Relaxed structures from a DFT study of Si on As's site at the Al core of the 30° Shockley partial in AlAs (F-43m)

They can include metastable forms and reference structures, such as a clean host or a free molecule. Learned potentials proposed many of the starting structures, and made any amorphous part.

The defect in the dipole's cell (Al288As287Si, charge -1), relaxed in r2SCAN:
576
Lattice="21.4726 -19.6914 0.9582 20.3661 19.6914 -0.876 0 0 16.0645" pbc="T T T"
As 12.514 9.419 -0.374
Al 14.851 10.234 -0.251
Al 28.769 10.233 -0.312
As 17.218 6.142 -0.203
As 24.187 6.129 -0.175
Al 26.502 6.942 -0.23
Al 19.545 6.952 -0.171
As 19.514 9.41 -0.184
As 26.464 9.402 -0.234
Al 21.836 10.223 -0.18
As 14.877 12.695 -0.225
Al 17.208 13.514 -0.151
Al 24.148 13.5 -0.175
Al 17.289 3.687 -0.137
Al 24.265 3.669 -0.116
As 21.835 12.683 -0.144
As 17.275 15.973 -0.061
As 24.171 15.96 -0.098
Al 15.239 0.417 0.039
Al 22.071 0.397 0.03
Al 19.605 16.808 -0.039
As 12.993 -0.46 0.127
Al 26.922 -2.845 0.239
Al 13.015 -2.924 0.282
As 29.344 -6.95 0.387
As 31.695 -3.613 0.378
Al 10.743 -6.31 0.467
Al 31.677 -6.078 0.472
As 10.779 -3.897 0.472
As 8.401 -7.014 0.594
Al 6.102 -2.899 0.713
Al 34.037 -2.813 0.826
As 6.151 -0.425 0.852
Al 3.911 0.447 0.959
As 41.282 -0.421 1.066
Al 38.977 0.408 1.133
As 34.229 -0.373 1.221
As 4.237 2.89 1.208
Al 6.596 3.691 1.274
As 6.654 6.151 1.375
Al 34.542 3.753 1.479
As 34.589 6.205 1.512
As 32.248 3.026 1.64
Al 9 6.942 1.556
Al 11.348 10.272 1.612
As 11.441 2.821 1.666
As 13.708 6.14 1.71
Al 29.955 7.002 1.658
As 29.938 9.452 1.677
As 9.598 -0.613 1.76
Al 13.765 3.682 1.785
Al 27.739 3.672 1.829
As 20.709 6.133 1.844
As 27.662 6.14 1.77
Al 23.029 6.945 1.833
Al 16.041 6.957 1.792
As 16.023 9.416 1.769
As 22.993 9.405 1.823
Al 18.351 10.231 1.822
Al 25.309 10.217 1.783
As 25.299 12.676 1.815
Si 30.092 -0.441 1.904
As 18.459 2.862 1.893
As 25.427 2.855 1.894
Al 20.781 3.675 1.904
As 18.365 12.691 1.858
Al 20.687 13.511 1.875
Al 23.058 16.805 1.938
As 23.258 -0.419 2.038
Al 25.576 0.392 2.004
As 20.74 15.971 1.961
As 16.304 -0.415 2.102
Al 11.788 0.407 2.055
Al 18.61 0.409 2.055
As 18.759 -16.818 2.209
Al 21.071 -15.987 2.171
As 21.142 -13.527 2.248
As 21.081 -3.69 2.181
Al 16.439 -2.872 2.211
Al 23.403 -2.873 2.183
Al 16.527 -12.688 2.309
Al 23.463 -12.707 2.257
As 16.533 -10.231 2.334
As 23.488 -10.249 2.284
Al 18.845 -9.419 2.287
Al 25.815 -9.431 2.327
As 18.823 -6.962 2.27
As 25.806 -6.977 2.297
Al 21.141 -6.146 2.251
As 14.139 -3.706 2.31
As 28.106 -3.7 2.274
Al 30.428 -2.778 2.311
Al 32.179 0.65 2.258
Al 14.181 -6.167 2.352
Al 28.133 -6.142 2.369
Al 9.565 -3.015 2.398
As 30.496 -10.274 2.47
Al 11.893 -9.454 2.466
As 11.88 -7.003 2.498
As 32.84 -6.947 2.518
Al 7.24 -6.206 2.614
Al 35.181 -6.152 2.731
As 7.254 -3.754 2.67
Al 7.501 0.418 2.739
As 35.239 -3.695 2.816
Al 37.588 -2.88 2.913
As 2.844 -0.421 2.976
Al 0.551 0.421 3.035
As 37.818 -0.427 3.119
Al 35.504 0.371 3.212
As 7.819 2.828 3.267
As 35.664 2.855 3.446
Al 33.428 6.992 3.541
Al 10.189 3.596 3.607
As 10.182 6.079 3.593
As 12.514 9.417 3.644
Al 31.136 3.812 3.674
As 31.101 6.253 3.664
Al 12.513 6.944 3.696
Al 28.779 10.244 3.7
As 14.944 2.858 3.833
As 28.882 2.857 3.834
As 17.213 6.134 3.814
As 24.193 6.134 3.839
Al 19.541 6.949 3.845
Al 26.506 6.955 3.781
As 19.516 9.409 3.831
As 26.471 9.416 3.78
Al 14.848 10.238 3.766
Al 21.838 10.226 3.835
As 14.868 12.702 3.793
Al 24.164 13.51 3.84
Al 29.023 0.352 3.906
As 21.951 2.857 3.92
Al 17.279 3.676 3.883
Al 24.265 3.672 3.892
As 21.847 12.689 3.871
Al 17.2 13.514 3.869
As 24.218 15.976 3.915
Al 22.098 0.401 4.034
As 17.258 15.973 3.962
Al 19.587 16.805 3.981
As 19.795 -0.418 4.055
As 26.689 -0.414 4.057
Al 15.084 0.41 4.077
As 22.223 -16.809 4.173
Al 17.595 -15.998 4.232
Al 24.551 -15.98 4.182
As 17.608 -3.696 4.215
As 24.578 -3.694 4.214
Al 19.916 -2.874 4.181
Al 26.906 -2.859 4.236
As 12.746 -0.427 4.192
As 17.668 -13.53 4.302
As 24.627 -13.521 4.268
Al 19.98 -12.706 4.264
Al 26.96 -12.703 4.332
As 20.001 -10.244 4.293
As 26.996 -10.241 4.348
Al 22.321 -9.425 4.288
As 15.354 -6.974 4.344
As 22.306 -6.966 4.268
Al 17.663 -6.152 4.28
Al 24.632 -6.149 4.29
Al 12.957 -2.883 4.303
As 13.069 -10.254 4.443
Al 15.374 -9.43 4.354
As 29.347 -6.946 4.399
As 31.712 -3.604 4.387
Al 29.332 -9.416 4.454
Al 10.689 -6.15 4.49
Al 31.679 -6.074 4.496
As 10.645 -3.657 4.503
As 8.394 -6.992 4.609
Al 6.174 -2.897 4.724
Al 34.075 -2.857 4.833
As 6.438 -0.431 4.818
Al 4.096 0.415 4.945
Al 32.284 0.668 4.854
As 41.217 -0.422 5.097
Al 38.918 0.412 5.166
As 4.268 2.873 5.215
As 34.423 -0.45 5.259
Al 6.614 3.681 5.273
As 6.664 6.144 5.379
Al 34.561 3.75 5.476
As 34.592 6.202 5.531
Al 9.005 6.941 5.565
Al 11.349 10.269 5.629
As 11.396 2.791 5.707
As 32.279 2.995 5.655
As 13.696 6.122 5.731
Al 29.948 7.014 5.686
As 29.935 9.461 5.698
Al 13.742 3.657 5.811
Al 27.718 3.689 5.811
As 27.654 6.154 5.787
Al 16.032 6.947 5.807
Al 23.03 6.944 5.846
As 16.02 9.408 5.782
As 22.992 9.403 5.839
Al 18.349 10.226 5.836
Al 25.307 10.213 5.799
As 25.293 12.67 5.837
As 18.464 2.862 5.906
As 25.413 2.859 5.909
Al 20.784 3.675 5.918
As 20.71 6.133 5.859
As 18.367 12.687 5.87
Al 20.689 13.51 5.886
Al 23.064 16.811 5.938
As 30.285 -0.356 5.958
Al 18.624 0.408 6.037
Al 25.528 0.397 6.032
As 20.747 15.971 5.966
As 16.325 -0.421 6.055
As 23.225 -0.423 6.071
As 18.746 -16.816 6.227
Al 21.061 -15.984 6.189
As 21.077 -3.692 6.205
Al 16.44 -2.877 6.21
Al 23.396 -2.875 6.202
As 21.139 -13.523 6.265
Al 16.529 -12.689 6.325
Al 23.46 -12.696 6.274
As 23.493 -10.236 6.3
Al 18.844 -9.42 6.307
Al 25.822 -9.417 6.344
As 18.821 -6.963 6.292
As 25.823 -6.956 6.313
Al 21.138 -6.148 6.271
As 14.141 -3.714 6.287
As 28.13 -3.66 6.281
Al 30.463 -2.778 6.313
Al 11.657 0.392 6.273
As 16.532 -10.232 6.356
Al 11.893 -9.457 6.449
As 11.882 -7.009 6.445
Al 14.185 -6.172 6.352
Al 28.156 -6.121 6.38
As 30.498 -10.276 6.484
As 32.84 -6.95 6.537
Al 7.235 -6.218 6.642
Al 9.537 -3.011 6.636
As 7.231 -3.77 6.724
Al 35.179 -6.155 6.759
As 35.229 -3.696 6.861
Al 37.576 -2.877 6.94
As 2.873 -0.413 6.921
Al 0.573 0.421 7.003
Al 7.368 0.444 6.961
As 37.771 -0.418 7.175
As 9.54 -0.604 7.256
Al 35.463 0.428 7.298
As 7.781 2.863 7.305
As 35.663 2.889 7.472
Al 10.166 3.614 7.638
As 10.174 6.091 7.612
Al 33.423 7 7.555
Al 31.121 3.756 7.662
As 31.108 6.212 7.669
Al 12.51 6.946 7.713
As 12.516 9.418 7.66
Al 28.768 10.234 7.72
As 14.967 2.859 7.845
As 28.853 2.885 7.828
As 17.218 6.142 7.828
Al 26.498 6.948 7.803
As 19.515 9.41 7.847
As 26.463 9.407 7.8
Al 14.852 10.232 7.782
As 14.88 12.693 7.808
Al 29.042 0.431 7.899
As 21.945 2.856 7.94
Al 17.288 3.688 7.894
Al 24.26 3.672 7.912
As 24.185 6.132 7.858
Al 19.544 6.952 7.86
Al 21.836 10.224 7.851
As 21.835 12.683 7.888
Al 17.211 13.512 7.881
Al 24.148 13.5 7.857
As 24.172 15.96 7.934
As 26.731 -0.407 8.032
As 17.277 15.971 7.97
Al 19.608 16.807 7.993
As 19.754 -0.416 8.08
Al 15.238 0.417 8.07
Al 22.066 0.399 8.062
As 22.23 -16.809 8.18
Al 24.56 -15.981 8.186
As 17.589 -3.69 8.234
As 24.588 -3.687 8.227
Al 19.902 -2.871 8.198
As 12.993 -0.46 8.159
Al 17.603 -15.991 8.255
As 17.67 -13.525 8.32
As 24.63 -13.522 8.275
Al 19.983 -12.704 8.283
Al 26.966 -12.712 8.341
As 20.005 -10.242 8.309
Al 22.325 -9.422 8.306
As 22.313 -6.963 8.284
Al 17.651 -6.149 8.298
Al 24.639 -6.143 8.306
Al 13.015 -2.924 8.314
Al 26.917 -2.856 8.252
As 26.998 -10.246 8.362
Al 15.362 -9.426 8.371
As 15.338 -6.967 8.364
As 29.343 -6.947 8.417
As 31.693 -3.596 8.407
As 13.048 -10.233 8.46
Al 29.332 -9.421 8.468
Al 10.743 -6.31 8.499
Al 31.674 -6.076 8.509
As 10.778 -3.897 8.504
As 8.4 -7.013 8.627
Al 6.103 -2.899 8.744
Al 34.045 -2.82 8.861
As 6.152 -0.425 8.884
Al 3.912 0.447 8.991
As 41.283 -0.421 9.099
Al 38.979 0.41 9.162
As 4.238 2.89 9.241
As 34.214 -0.376 9.257
Al 6.597 3.692 9.306
As 6.655 6.152 9.407
Al 34.542 3.744 9.507
As 34.583 6.196 9.545
Al 9.001 6.942 9.588
Al 11.349 10.271 9.644
As 11.441 2.821 9.698
As 32.235 3.021 9.666
As 13.709 6.138 9.742
Al 29.953 7.004 9.69
As 29.936 9.453 9.71
As 9.598 -0.613 9.791
Al 13.766 3.681 9.818
As 27.66 6.143 9.802
Al 16.042 6.956 9.824
As 16.024 9.415 9.801
Al 25.307 10.22 9.816
As 25.298 12.678 9.848
As 30.079 -0.428 9.945
As 18.457 2.862 9.925
As 25.42 2.858 9.926
Al 20.778 3.676 9.936
Al 27.727 3.678 9.858
As 20.707 6.134 9.876
Al 23.026 6.947 9.865
As 22.992 9.406 9.856
Al 18.352 10.23 9.854
As 18.367 12.69 9.891
Al 20.689 13.51 9.907
Al 25.566 0.4 10.034
As 20.742 15.971 9.993
Al 23.06 16.806 9.97
As 16.301 -0.415 10.134
As 23.254 -0.42 10.069
Al 11.788 0.406 10.087
Al 18.605 0.409 10.086
As 18.76 -16.817 10.241
Al 21.073 -15.985 10.203
As 21.081 -3.69 10.214
Al 16.438 -2.872 10.244
Al 23.402 -2.873 10.217
As 21.144 -13.525 10.281
Al 16.524 -12.692 10.341
Al 23.466 -12.704 10.289
As 23.492 -10.243 10.316
Al 18.844 -9.421 10.319
As 18.823 -6.963 10.302
As 25.814 -6.966 10.33
Al 21.141 -6.147 10.284
As 14.139 -3.707 10.342
As 28.101 -3.684 10.307
Al 30.427 -2.825 10.345
Al 32.212 0.667 10.335
As 16.531 -10.235 10.366
Al 25.82 -9.425 10.359
Al 14.18 -6.167 10.385
Al 28.144 -6.139 10.402
Al 9.565 -3.015 10.431
As 30.497 -10.273 10.503
Al 11.892 -9.455 10.498
As 11.879 -7.004 10.53
As 32.842 -6.944 10.55
Al 7.24 -6.205 10.647
As 7.254 -3.753 10.702
Al 35.185 -6.155 10.763
Al 7.502 0.418 10.771
As 35.242 -3.696 10.851
Al 37.593 -2.884 10.944
As 2.846 -0.421 11.008
As 37.82 -0.429 11.147
Al 0.553 0.421 11.066
Al 35.513 0.371 11.248
As 7.82 2.828 11.299
As 35.664 2.855 11.477
Al 10.189 3.596 11.639
As 10.183 6.078 11.625
Al 33.429 6.991 11.574
Al 31.142 3.816 11.711
As 31.1 6.254 11.696
Al 12.514 6.942 11.727
As 12.516 9.414 11.673
Al 28.778 10.245 11.733
As 17.213 6.134 11.847
Al 26.503 6.957 11.814
As 26.47 9.417 11.813
Al 14.849 10.237 11.798
As 14.871 12.7 11.825
As 14.944 2.857 11.866
As 28.884 2.857 11.856
Al 17.278 3.676 11.916
Al 24.259 3.675 11.928
As 24.191 6.136 11.87
Al 19.54 6.949 11.879
As 19.516 9.409 11.864
Al 21.838 10.227 11.869
As 21.847 12.689 11.904
Al 17.203 13.513 11.9
Al 24.163 13.511 11.873
As 24.219 15.977 11.948
Al 28.994 0.374 11.991
As 21.947 2.858 11.952
As 17.261 15.972 11.995
Al 19.589 16.805 12.012
As 19.79 -0.419 12.085
As 26.683 -0.419 12.078
Al 15.083 0.409 12.111
Al 22.091 0.402 12.065
As 22.224 -16.808 12.205
Al 24.552 -15.979 12.214
As 17.607 -3.696 12.247
As 24.578 -3.693 12.248
Al 19.916 -2.874 12.214
As 12.746 -0.428 12.224
Al 17.597 -15.996 12.264
As 17.667 -13.529 12.334
As 24.628 -13.519 12.3
Al 19.981 -12.706 12.296
As 20.001 -10.243 12.325
Al 22.322 -9.424 12.321
As 22.308 -6.965 12.301
Al 17.662 -6.153 12.312
Al 24.634 -6.149 12.326
Al 12.957 -2.883 12.335
Al 26.905 -2.863 12.287
Al 26.961 -12.702 12.364
As 26.997 -10.238 12.381
Al 15.373 -9.431 12.386
As 15.353 -6.976 12.376
As 29.347 -6.942 12.435
As 31.706 -3.586 12.424
As 13.068 -10.255 12.475
Al 29.333 -9.415 12.487
Al 10.689 -6.15 12.523
Al 31.679 -6.071 12.525
As 10.645 -3.657 12.535
As 8.393 -6.992 12.642
Al 6.174 -2.897 12.756
Al 34.084 -2.849 12.867
As 6.438 -0.43 12.851
Al 32.275 0.66 12.923
Al 4.096 0.416 12.978
As 41.218 -0.422 13.126
Al 38.921 0.413 13.197
As 4.268 2.873 13.247
As 34.424 -0.441 13.294
Al 6.614 3.681 13.305
As 6.664 6.144 13.411
Al 34.563 3.748 13.512
As 34.591 6.2 13.564
Al 9.005 6.941 13.597
As 11.396 2.791 13.739
As 32.277 2.995 13.691
Al 29.948 7.013 13.721
As 29.934 9.46 13.729
Al 11.35 10.268 13.656
Al 13.742 3.657 13.844
As 13.696 6.121 13.763
As 27.655 6.148 13.813
Al 16.032 6.947 13.84
As 16.02 9.408 13.815
Al 25.307 10.213 13.833
As 18.464 2.862 13.939
As 25.411 2.858 13.937
Al 27.719 3.683 13.855
As 20.71 6.133 13.892
Al 23.03 6.944 13.881
As 22.992 9.403 13.872
Al 18.349 10.226 13.869
As 18.367 12.687 13.903
As 25.293 12.67 13.87
Al 20.689 13.51 13.919
As 30.268 -0.356 13.977
Al 20.784 3.675 13.952
As 20.746 15.972 13.999
Al 23.064 16.811 13.971
As 16.325 -0.421 14.087
As 23.221 -0.424 14.093
Al 18.624 0.408 14.071
Al 25.523 0.397 14.072
Al 21.062 -15.984 14.221
As 21.077 -3.692 14.236
Al 16.439 -2.877 14.243
Al 23.397 -2.876 14.24
As 18.746 -16.815 14.258
As 21.139 -13.522 14.297
Al 23.461 -12.696 14.306
As 23.493 -10.236 14.332
Al 18.844 -9.421 14.339
As 18.82 -6.963 14.324
As 25.823 -6.956 14.348
Al 21.138 -6.148 14.304
As 14.141 -3.714 14.319
As 28.129 -3.659 14.324
Al 11.657 0.392 14.306
Al 16.529 -12.69 14.358
As 16.532 -10.233 14.388
Al 25.823 -9.416 14.378
Al 14.184 -6.172 14.384
Al 28.156 -6.12 14.421
Al 30.461 -2.779 14.371
As 30.498 -10.276 14.516
Al 11.892 -9.458 14.482
As 11.882 -7.009 14.477
As 32.841 -6.952 14.562
Al 7.235 -6.218 14.675
Al 9.536 -3.011 14.668
Al 35.179 -6.153 14.789
As 7.231 -3.77 14.757
As 35.229 -3.695 14.893
Al 37.577 -2.877 14.971
As 2.873 -0.413 14.953
Al 0.572 0.421 15.035
Al 7.368 0.444 14.994
As 37.778 -0.419 15.203
As 9.54 -0.604 15.289
Al 35.474 0.43 15.341
As 7.781 2.863 15.337
As 35.665 2.893 15.507
As 10.174 6.091 15.644
Al 33.422 7 15.589
Al 10.166 3.614 15.67
Al 31.116 3.749 15.711
As 31.11 6.208 15.7
Al 12.509 6.947 15.745
As 14.967 2.86 15.878
As 28.85 2.877 15.855
Al 29.061 0.412 15.988
As 21.948 2.855 15.972
As 19.757 -0.416 16.112
As 26.723 -0.402 16.053
As 22.229 -16.81 16.212
Al 24.559 -15.982 16.218
Al 19.903 -2.871 16.231
Al 17.604 -15.989 16.288
As 24.63 -13.523 16.307
Al 19.983 -12.703 16.315
As 20.005 -10.242 16.341
Al 22.324 -9.422 16.338
As 22.312 -6.964 16.316
Al 17.651 -6.148 16.33
Al 24.637 -6.142 16.341
As 17.59 -3.69 16.265
As 24.591 -3.686 16.261
As 17.671 -13.524 16.353
Al 26.965 -12.714 16.373
As 26.997 -10.249 16.394
Al 15.362 -9.426 16.403
As 15.338 -6.966 16.396
As 13.048 -10.232 16.491
Al 29.331 -9.421 16.5
